{"formula": "gas-phase dissociative electron attachment e⁻ + nacnac → CH3NC(CH3)CHC(CH3)NCH2⁻ + H", "case": "parent molecule: the neutral radical of the N,N'-dimethyl-2,4-pentanediiminato ligand", "xc": "ωB97M-V//ωB97X-D3(BJ)", "remark": "not checked against measurements", "thermodynamic energy threshold E_thr at 0 K [eV]": 1.63}
{"formula": "gas-phase dissociative ionization e⁻ + TaCl(NMe2) → TaCl + NMe2⁺ + 2 e⁻", "xc": "ωB97M-V//ωB97X-D3(BJ)", "remark": "not checked against measurements; a ground state's spin is unsure; spin-contaminated; the ion is taken intact, though it has a lower isomer", "thermodynamic energy threshold E_thr at 0 K [eV]": 13.00}
{"formula": "the gas-phase ion-pair formation e⁻ + MoCl(CO)3 → MoCl(CO)2⁻ + CO⁺ + e⁻", "xc": "CCSD(T)//ωB97X-D3(BJ)", "remark": "not checked against measurements", "thermodynamic energy threshold E_thr at 0 K [eV]": 13.27}
{"formula": "gas-phase ion-pair formation e⁻ + BEt2 → BEt⁺ (rearranged) + C2H5⁻ + e⁻", "xc": "B2GP-PLYP-D3(BJ)//ωB97X-D3(BJ)", "remark": "not checked against measurements", "thermodynamic energy threshold E_thr at 0 K [eV]": 11.85}
{"formula": "neutral loss of NO on electron ionization of gaseous Co(CO)(NO)(OH2) (products: Co(CO)(OH2)⁺ + NO + 2 e⁻)", "xc": "CCSD(T)//ωB97X-D3(BJ)", "remark": "not checked against measurements; a large triples correction", "thermodynamic energy threshold E_thr at 0 K [eV]": 8.03}
{"formula": "the gas-phase dissociative electron attachment e⁻ + SiHBrI → SiBrI⁻ + H", "xc": "PBE0-D3(BJ)//ωB97X-D3(BJ)", "remark": "not checked against measurements", "thermodynamic energy threshold E_thr at 0 K [eV]": 0.40}
{"formula": "the gas-phase dissociative ionization e⁻ + IrCp(CO)(NMe3) → IrCp(NMe3)⁺ (rearranged) + CO + 2 e⁻", "xc": "B2GP-PLYP-D3(BJ)//ωB97X-D3(BJ)", "remark": "not checked against measurements", "thermodynamic energy threshold E_thr at 0 K [eV]": 8.41}
{"formula": "gas-phase ion-pair formation e⁻ + GeH2(thf) → GeH2⁻ + THF⁺ + e⁻", "case": "thf: tetrahydrofuran", "xc": "B2GP-PLYP-D3(BJ)//ωB97X-D3(BJ)", "remark": "not checked against measurements", "thermodynamic energy threshold E_thr at 0 K [eV]": 9.11}